Task: estimate the TASK on r2SCAN geometries result for ZnSe (F-43m) at a substitutional N doping level of 3.4×10²⁰ cm⁻³ (Se-site dopant fraction x = 1.56%) (periodic array of neutral dopants, at the undoped r2SCAN lattice, no spin-orbit coupling) (remark: not checked against measurements).
Answer: depth of EF below the valence-band edge for rigid undoped-host bands with the same hole count 0.092 eV and DOS at the Fermi level in the rigid-band approximation (undoped host, same hole density) 5.7e+21 per eV per cm³

Task: estimate the r2SCAN+rVV10 result for the band of the antisymmetric C-H stretch of CH3 bonded to Pt (6 modes per cell) at the reacting site after the step Pt(MeCp)Me3 → C9H15Pt* + H* (Pt(MeCp)Me3 dissociates at a C-H bond of the ring's methyl) on bare Ru(0001) (1.0 nm² cell) (remark: the product may have lower forms).
Answer: average bond length for the stretching mode 1.092 Å and Cartesian force constant of the bonded pair projected onto the bond axis 30.5 eV/Å²

Q: What does HSE06 at r2SCAN's lattice give for Al on Si's site in 4H-SiC (P63mc) (4H polytype, charge -1, C3v symmetry)?
A: The mean Al–C distance (defect Al to 4 C neighbours) is 1.977 Å.

Task: estimate the r2SCAN+rVV10 result for the reaction O-Si(OH)(OEt)2* + H2O → O-Si(OH)2(OEt)* + EtOH (co-reactant's ligand exchange; following O-H* + Si(OEt)4 → O-Si(OEt)3* + EtOH and then O-Si(OEt)3* + H2O → O-Si(OH)(OEt)2* + EtOH; the grafted Si is bonded to one O of the surface) on α-cristobalite SiO2(101) with 4.9 single silanols per nm² (1.63 nm² cell).
Answer: ZPE(TS) − ZPE(adsorbed reactants) -0.10 eV, zero-point energy correction to the transition-state energy relative to the separated reactants 0.02 eV, zero-point vibrational energy (ZPVE) correction to the adsorption energy prior to reaction 0.12 eV and zero-point energy correction to the reaction energy (separated reactants to separated products) 0.05 eV

Task: estimate the DFT-r2SCAN result for an O atom (bonded to 3 In and 1 Zn; 3.12 Å from the defect) at interstitial H (charge -1; as H on metal; nearest metals Zn at 1.8 Å, In at 2.0 Å, In at 3.3 Å, In at 3.3 Å and In at 3.4 Å) in non-crystalline In-Zn oxide of metal composition In:Zn = 5:1 (remark: not checked against measurements; a learned potential made the glass; usually not the lowest form at this charge; without the cell's charged background, about 0.2 eV higher per unit of positive charge; with the core hole its sign may differ).
Answer: initial-state contribution to the O 1s binding energy shift from the average over O atoms in the defect-free film 0.25 eV and initial-state ΔBE(O 1s) vs. the same atom without the defect -0.19 eV

Task: estimate the optB88-vdW//rev-vdW-DF2 result for the dissociation of adsorbed SiH3CH3 into adsorbed SiH2CH3 and H on the F-covered, Si-terminated Mo3Si(110) surface (17.7 F nm⁻²) (1.35 nm² cell) (remark: not checked against measurements; the surface itself rearranges; the layer rearranges into a higher form than its reference, and a lower one may exist; an adsorbed state may be short-lived).
Answer: energy of reaction with all species adsorbed separately 1.45 eV

Task: estimate the r2SCAN+rVV10 result for the reaction SiH4(g) → SiH3* + H* (dissociative adsorption) at the two atoms of one dimer (bare Ge and bare Ge) on clean Ge/Si(001)-(2×1) surface with three Ge layers on top (2.36 nm² cell).
Answer: difference in zero-point energy between the transition state and the adsorbed state -0.04 eV, zero-point energy correction to the transition-state energy relative to the separated reactants -0.02 eV, ZPE contribution to the adsorption energy of the precursor state before reaction 0.02 eV and zero-point energy correction to the reaction energy from the separated reactants to the product 0.04 eV

Task: estimate the DFT-r2SCAN result for InSb (F-43m) at a substitutional Be doping level of 2.3×10²⁰ cm⁻³ (In-site dopant fraction x = 1.56%) (periodic array of neutral dopants, at the undoped r2SCAN+rVV10 lattice, no spin-orbit coupling) (remark: not checked against measurements).
Answer: band velocity at the Fermi surface normalized to the undoped band's (corrected for the dopant array's band folding) 0.99, unfolded spectral weight at the Fermi wave vector kF 99 %, fraction of the band's weight on beryllium at the Fermi surface 0.2 % and projection of the pristine host band onto the atom the dopant replaces, at the Fermi surface 0.3 %